Simulation summary

Within DFT-r2SCAN, Li2TlAsBr6 (No. 148) (in the unit cell of Li2TlSbBr6) (remark: without LO-TO splitting) is found to have a maximum zone-center phonon frequency (no LO-TO splitting) of 259 cm⁻¹.
Within LDA (VWN), ScAu4Sn (No. 216) is found to have a DOS near EF (about ±0.4 eV) of 0.577 states/eV per atom.
Within DFT-r2SCAN, Au5Ag (No. 65) (remark: without LO-TO splitting) is found to have a maximum zone-center phonon frequency (no LO-TO splitting) of 146 cm⁻¹.
Ti6HfAl (P-6m2) was studied in DFT-PBEsol, where its DOS near EF (about ±0.2 eV) equals 0.902 states/eV per atom.